Simulation summary

HSE06 hybrid DFT predicts that ordered Cs0.5Rb0.5KLu2P2O (space group Amm2, No. 38) has a formation energy per atom of -1.59 eV atom⁻¹. HSE06 hybrid DFT gives Pt_Cu in Ti5Cu intermetallic (space group Cmmm, No. 65) (1 out of 6) an energy of substitution of -2.69 eV. PET-OMAD-S (machine-learned potential) predicts that Rb_Ba (6-fold site) in Ba2Ca2PBiO (space group I4mm, No. 107) (1 out of 10) has an energy of substitution of 1.58 eV. DFT (PBEsol) gives FePd3Au intermetallic (space group C2/c, No. 15) a polycrystalline longitudinal sound velocity of 4.597 km s⁻¹, a transverse wave speed c_T in a polycrystalline solid of 2.169 km s⁻¹ and a Θ_D (elastic) of 297.5 K. MACE-MPA-0 (machine-learned potential) predicts that SrLa5Au6 intermetallic (space group Cmmm, No. 65) has a G_Hill of 18.77 GPa, an E_Hill of 50.79 GPa, an isotropic Poisson ratio (VRH) of 0.353, a polycrystalline longitudinal sound velocity of 2.876 km s⁻¹, a transverse wave speed c_T in a polycrystalline solid of 1.371 km s⁻¹ and a Θ_D (elastic) of 152.6 K. optB88-vdW predicts that the (11-20) surface plane of TiIrPt intermetallic (space group P6_3/mmc, No. 194) (8.7 Å thick film) has a density of electronic states g(E) within roughly 0.2 eV on either side of the Fermi level of 0.697 states/eV per atom. AM05 predicts that Ge_Al in indium aluminum antimonide (In2AlSb3) (space group Cmc2_1, No. 36) (1 out of 4) (remark: doubtful: it includes the strain energy of another functional's geometry) has an energy of substitution of 0.14 eV. r2SCAN+rVV10 gives rubidium gold sulfide (RbAuS2) (space group P4/mbm, No. 127) a formation energy per atom of -0.75 eV atom⁻¹. SevenNet-l3i5 (machine-learned potential) predicts that La4PSe3 (space group I4/mmm, No. 139) has a bulk modulus of 68 GPa. WC gives CsLiTeCl6 (space group P312) (remark: doubtful: it includes the strain energy of another functional's geometry) a formation energy per atom of -1.28 eV atom⁻¹. PBEsol+DMFT predicts that Sc_Nb in Nb2CrFe3 intermetallic (space group P6_3/mmc, No. 194) (1 out of 12) has a largest persistent d-electron local moment in the paramagnet of 0.795 μ_B and a highest instantaneous on-site magnetic moment of the d electrons of 2.145 μ_B. DFT (PBEsol) gives Ag2Co6CuIrAl6 (space group I4mm, No. 107) a density of electronic states g(E) within roughly 0.4 eV on either side of the Fermi level of 0.775 states/eV per atom, a spin polarization around the Fermi energy of -41.51 % and a max. atomic spin moment m_s of 1.614 μ_B. HISS predicts that Ti4Nb4Mo4Co3Cu (space group P-43m, No. 215) has a density of electronic states g(E) within roughly 0.4 eV on either side of the Fermi level of 0.473 states/eV per atom. r2SCAN meta-GGA gives the (11-20) surface plane of PtPd intermetallic (space group P-6m2, No. 187) (9.5 Å thick film) (remark: doubtful) a density of electronic states g(E) within roughly 0.2 eV on either side of the Fermi level of 1.840 states/eV per atom. HSE06 hybrid DFT predicts that neutral Vac_Al (site 5 of 7) in Ti5Al11 intermetallic (space group P4mm, No. 99) (supercell size: 32 atoms, chemical potential limit: Ti-rich) (remark: doubtful: it includes the strain energy of another functional's geometry) has an E_form of 2.11 eV. PET-OMat-S (machine-learned potential) predicts that a neutral S vacancy (site 1 of 4) in Cd5ZnS6 (space group R3) (24-atom cell, from the pure elements) has an E_form of 2.54 eV. HSEsol gives the (11-20) surface plane of lanthanum platinum palladium silicide (LaPt2PdSi2) (space group P-3m1, No. 164) (10.5 Å thick film) (remark: doubtful: it includes the strain energy of another functional's geometry) a surface energy γ of 1.64 J m⁻². DFT (PBEsol) gives neutral H_i in Zr5Cu3 intermetallic (space group P4/mmm, No. 123) (supercell of 32 atoms) (remark: doubtful: the cells may differ in a second way, such as a distortion that only some of them made, so their differences needn't come from the stated change) a density of electronic states g(E) within roughly 0.4 eV on either side of the Fermi level of 0.800 states/eV per atom. r2SCAN meta-GGA predicts that a neutral Li interstitial in LuPO4 (space group I41/a) (24-atom cell) has a largest displacement of a host atom of 0.140 angstrom. r2SCAN+rVV10 predicts that the (100) surface plane of Sc4FeCo3 intermetallic (space group I4/mmm, No. 139) (10.8 Å thick film) has a density of electronic states g(E) within roughly 0.2 eV on either side of the Fermi level of 0.636 states/eV per atom, a spin polarization around the Fermi energy of -29.12 % and a max. atomic spin moment m_s of 2.647 μ_B. r2SCAN+D3(BJ) gives the (010) surface of Mg2SiO4 (space group Fddd) (11.6 Å film) a surface energy γ of 1.22 J m⁻². r2SCAN meta-GGA gives the (100) surface plane of yttrium cobalt germanide (YCo2Ge2) (space group P4/nmm, No. 129) (8.0 Å thick film) a surface energy γ of 1.56 J m⁻². TASK predicts that the (100) surface plane of magnesium carbide (Mg2C3) (space group Pnnm, No. 58) (15.8 Å thick film) has an E_vac − E_VBM of 4.70 eV. SevenNet-l3i5 (machine-learned potential) gives ordered Mg0.8Zn0.2S0.2Te0.4Se0.4 (space group P1, No. 1) a bulk modulus of 41 GPa.